Computed values

ZrTiNb (Pm)
functional: r2SCAN
density of states at the Fermi level: 1.15 per eV per atom
Sommerfeld constant without mass enhancement: 8.16 mJ/(mol K²)

ScAl3C3 (P63/mmc), holes
functional: r2SCAN + spin-orbit coupling
remark: The undoped crystal's own electrons and holes change the coefficient by 10 μV/K or more up to 10¹⁹ per cm³ at 600 K and up to 10²⁰ at 900 K, and the second set's often at heavier doping and lower temperature too. Those values, of which some even have their sign reversed, hang on the gap, and on giving electrons and holes the same relaxation time. r2SCAN usually makes a gap too narrow. HSE06 gives these bands a gap of 0.74 eV
max. power factor/τ (Seebeck magnitude ≥ 100 μV/K, T = 300 K): 4.4 ×10¹⁰ W/(m K² s)
max. power factor/τ (Seebeck magnitude ≥ 100 μV/K, T = 600 K): 12 ×10¹⁰ W/(m K² s)

PbSnTe2 (R3m), Bi substitutional on Pb
functional: HSE06
remark: further charges may be stable
trap level Et − Ev (+1/-1): 0.07 eV
trap depth Ec − Et (+1/-1): 0.46 eV

zircon-type ZrSiO4, complex of a F substitutional on O and a F substitutional on O
functional: HSE06
pair binding energy (Fermi energy at the valence band edge, isolated defects minus complex): -0.25 eV
pair binding energy (Fermi energy at mid-gap, isolated defects minus complex): -0.25 eV

GaSe/Bi2Te3 van der Waals heterostructure
functional: r2SCAN+rVV10 with HSE06 band edges
conduction-band edge of GaSe above that of Bi2Te3: 1.758 eV

Mg2InPN4 (Pmn2_1), Fe substitutional on Mg, host decomposition products as atomic reservoirs
functional: r2SCAN with HSE06 band edges
defect formation enthalpy with the Fermi energy at midgap: -0.20 eV

Fd-3m Lu2Ti2O7(110) on Pnnm FeSe2(010)
functional: r2SCAN+rVV10 with HSE06 band edges
valence-band edge of Lu2Ti2O7 above that of FeSe2: -2.34 eV
conduction-band edge of Lu2Ti2O7 above that of FeSe2: 0.38 eV

InRuO4 (P21/c)
functional: r2SCAN
mean-field ordering temperature: 305 K
Weiss temperature θW: -346 K
magnon bandwidth: 68 meV
maximum spin-wave velocity: 29 km s⁻¹

Pd2PtGe2 (Cmc2_1)
functional: r2SCAN
electric field gradient Vzz at Pt: 8.09 ×10²¹ V/m²
η of the EFG at Pt: 0.46

NaCuC2 (P4/mmm), at 300 K
functional: r2SCAN
cutoff frequency for 50% of the phonon heat transport: 151 cm-1

a-HfO2, Pd substitutional on Hf, avg. over sites
functional: r2SCAN
remark: the same calculation in HSE06 failed its lab check; a learned potential made the glass
trap level Et − Ev (-1/-2): 1.36 eV
trap level Et − Ev (-2/-3): 2.72 eV
trap level Et − Ev (-3/-4): 2.87 eV

NaHgBF4 (C2/m)
functional: r2SCAN
size of the Hg NMR quadrupolar coupling CQ: 122 MHz
highest zero-field quadrupole resonance frequency of the Hg nuclei: 61.2 MHz
electric field gradient Vzz at B: 0.22 ×10²¹ V/m²
size of the B NMR quadrupolar coupling CQ: 0.220 MHz
highest zero-field quadrupole resonance frequency of the B nuclei: 0.121 MHz

Rb2Y2USe6 (C2/m)
functional: r2SCAN+rVV10
spin splitting between the valence band edges: 0.99 eV
energy separation between the spin-up and spin-down conduction band minima: 0.86 eV

open-framework elemental silicon (Si24) (Cmcm), substitutional Sb, 8f position, fractional coordinates 0, 0.24, 0.05, synthesis conditions most favouring the defect
functional: r2SCAN with HSE06 band edges
remark: further charges may be stable
formation energy at the VBM for charge state +1: 0.28 eV
formation energy at the VBM for charge state 0: 1.28 eV

TaMnCoIr (Pmmm), 193Ir Mössbauer spectrum
functional: r2SCAN
QS(Ir): 2.50 mm/s
electric field gradient Vzz at Ir: 16.1 ×10²¹ V/m²
η of the EFG at Ir: 0.18

ScTaO4 (Pnc2), W on Ta's site
functional: r2SCAN with HSE06 band edges
remark: further charges may be stable
trap level Et − Ev (+1/0): 3.83 eV
trap depth Ec − Et (+1/0): 1.41 eV
trap level Et − Ev (0/-1): 4.51 eV
trap depth Ec − Et (0/-1): 0.73 eV
trap level Et − Ev (-1/-2): 4.81 eV
trap depth Ec − Et (-1/-2): 0.43 eV

Ca2IrAl3 (R-3m), 193Ir Mössbauer spectrum
functional: r2SCAN
QS(Ir): -0.14 mm/s
electric field gradient Vzz at Ir: -0.92 ×10²¹ V/m²
η of the EFG at Ir: 0.00

La5Bi3Br (P63/mcm)
functional: r2SCAN+rVV10
size of the Br NMR quadrupolar coupling CQ: 40.1 MHz
highest zero-field quadrupole resonance frequency of the Br nuclei: 20.0 MHz

Ac2MgIrO6 (P2_1/c)
functional: r2SCAN
calculated electronic band gap Eg with SOC included: 0.25 eV

CuIn0.25B0.75Se2 (I-42d), random alloy
functional: HSE06
calculated band-gap bowing: 2.40 eV

MgHg(SeO4)2 (C2/m)
functional: r2SCAN
size of the Hg NMR quadrupolar coupling CQ: 308 MHz
highest zero-field quadrupole resonance frequency of the Hg nuclei: 158 MHz

Sr3CuIrO6 (C2/c)
functional: r2SCAN
electric field gradient Vzz at Ir: -28.9 ×10²¹ V/m²
η of the EFG at Ir: 0.55

MnRh2Ir5 (I4/mmm)
functional: r2SCAN + spin-orbit coupling
Rh orbital moment for magnetization along the c axis: -0.007 Bohr magnetons
local orbital moment on Rh for spin quantisation along the a axis: -0.002 Bohr magnetons

Sr6MgPd (Amm2)
functional: r2SCAN
electric field gradient Vzz at Mg: 1.53 ×10²¹ V/m²
η of the EFG at Mg: 0.52
size of the Mg NMR quadrupolar coupling CQ: 7.36 MHz
highest zero-field quadrupole resonance frequency of the Mg nuclei: 2.11 MHz
electric field gradient Vzz at Pd: 4.81 ×10²¹ V/m²
η of the EFG at Pd: 0.06

HgCd3Te4 (P-4m2), Mn substitutional on Cd, defect at 2f (0.5, 0.5, 0.25), synthesis conditions under which it forms most readily
functional: r2SCAN+rVV10 with HSE06 band edges
formation energy at the VBM for charge state +2: 0.63 eV
formation energy at the VBM for charge state 0: 0.04 eV

2H beta-gallium monoselenide, holes
functional: HSE06 + spin-orbit coupling
Seebeck coefficient at room temperature and a carrier concentration of 1e+21 cm⁻³: 27 μV/K

Zr2MnIn (Pmma)
functional: r2SCAN
net spin moment: 0.0 μB per atom

chalcopyrite ZnSnN2 (I-42d), O on N's site, in equilibrium with the phases into which the crystal would decompose
functional: r2SCAN with HSE06 band edges
remark: further charges may be stable
defect formation enthalpy with the Fermi energy at midgap: -0.31 eV

Rb6ReP4 (P6_3mc)
functional: r2SCAN+rVV10
Re–P nearest-neighbor distance: 2.26 Å
Rb–P nearest-neighbor distance: 3.38 Å

Ba2Au3Ga6 (P-62m), 197Au Mössbauer spectrum
functional: r2SCAN
QS(Au): -0.41 mm/s
electric field gradient Vzz at Au: -3.62 ×10²¹ V/m²
η of the EFG at Au: 0.62

zinc monosulfide (P6_3mc), holes
functional: r2SCAN + spin-orbit coupling
Seebeck coefficient at 600 K and a carrier concentration of 1e+18 cm⁻³: 676 μV/K
Seebeck coefficient at 600 K and a carrier concentration of 1e+19 cm⁻³: 479 μV/K
Seebeck coefficient at 600 K and a carrier concentration of 1e+21 cm⁻³: 118 μV/K

MoNi3Pt3 (P6_3/m)
functional: r2SCAN
electric field gradient Vzz at Pt: 11.8 ×10²¹ V/m²
η of the EFG at Pt: 0.07